Simulation summary

At the LAK level, YIrSi in Pnma (r2SCAN structure, axes b < a < c) shows a Sharvin conductance per unit area through the (001) plane of 0.228 ×10¹⁵ S/m², a Sharvin conductance per unit area through the (100) plane of 0.207 ×10¹⁵ S/m², a Sharvin conductance per unit area through the (010) plane of 0.291 ×10¹⁵ S/m², a Sharvin conductance per unit area through the (110) plane of 0.276 ×10¹⁵ S/m², a Sharvin conductance per unit area through the (101) plane of 0.220 ×10¹⁵ S/m² and a Sharvin conductance per unit area through the (011) plane of 0.298 ×10¹⁵ S/m².

According to TASK, tetragonal YRh2Si2 in #139 (remark: not checked against measurements) has a Sharvin conductance per unit area through the (001) plane of 0.584 ×10¹⁵ S/m², a Sharvin conductance per unit area through the (100) plane of 0.448 ×10¹⁵ S/m², a Sharvin conductance per unit area through the (110) plane of 0.436 ×10¹⁵ S/m², a Sharvin conductance per unit area through the (101) plane of 0.464 ×10¹⁵ S/m², a Sharvin conductance per unit area through the (111) plane of 0.456 ×10¹⁵ S/m² and a direction-averaged specific Sharvin conductance of 0.496 ×10¹⁵ S/m².

According to DFT-HSE06, tetragonal Hf2Ga in #140 (geometry optimized at the r²SCAN level) has a Sharvin conductance per unit area through the (001) plane of 0.776 ×10¹⁵ S/m², a Sharvin conductance per unit area through the (100) plane of 0.469 ×10¹⁵ S/m², a Sharvin conductance per unit area through the (110) plane of 0.465 ×10¹⁵ S/m², a Sharvin conductance per unit area through the (101) plane of 0.712 ×10¹⁵ S/m² and a Sharvin conductance per unit area through the (111) plane of 0.673 ×10¹⁵ S/m².

At the LAK level, orthorhombic ScCd7 in #63 (r2SCAN-relaxed structure, a < c < b) shows a Sharvin conductance per unit area through the (111) plane of 0.420 ×10¹⁵ S/m².

According to r²SCAN+SOC, orthorhombic I in #71 (r²SCAN geometry, a < b < c setting) (remark: without dispersion, so weakly bound layers or chains may lie too far apart; the lattice has imaginary phonons at 295 K in one or more functionals) has a Sharvin conductance per unit area through the (111) plane of 0.605 ×10¹⁵ S/m².

According to DFT-r2SCAN, orthorhombic V2B3 in #63 (r2SCAN-relaxed structure, c < a < b) has a Sharvin conductance per unit area through the (111) plane of 0.767 ×10¹⁵ S/m².

At the DFT-HSE06 level, MgRh6As4 in P-6m2 (r2SCAN structure) shows a Sharvin conductance per unit area through the (0001) plane of 0.315 ×10¹⁵ S/m², a Sharvin conductance per unit area through the (10-10) plane of 0.297 ×10¹⁵ S/m², a Sharvin conductance per unit area through the (11-20) plane of 0.302 ×10¹⁵ S/m² and a Sharvin conductance per unit area through the (10-11) plane of 0.316 ×10¹⁵ S/m².

At the DFT-PBEsol level, Ti2PbC MAX phase (geometry optimized at the r²SCAN level) shows a Sharvin conductance per unit area through the (0001) plane of 0.289 ×10¹⁵ S/m², a Sharvin conductance per unit area through the (10-10) plane of 0.679 ×10¹⁵ S/m², a Sharvin conductance per unit area through the (11-20) plane of 0.678 ×10¹⁵ S/m² and a Sharvin conductance per unit area through the (10-11) plane of 0.674 ×10¹⁵ S/m².